compound, symmetry, case, method, remark, result
SbNb2AsO10, Pm, +3.6% biaxial strain in the (001) plane, DFT-PBE, -, DOS within ~0.4 eV of EF 0.130 states/eV per atom; ΔE vs. the undeformed cell 30.54 meV/atom; half-trace of the in-plane stress tensor (compression negative) 10.02 GPa
Nb1 S4 Sn1, "P2/m, no. 10", -, rVV10, -, DOS within ~0.4 eV of EF 0.356 states/eV per atom
Cr2 Mo1 O9, "P-3m1, no. 164", on the lattice of Re2MoO9, SCAN, doubtful, DOS within ~0.4 eV of EF 0.563 states/eV per atom
MnP-type NiSi, -, -, DFT-PBE, -, DOS within ~0.4 eV of EF 0.292 states/eV per atom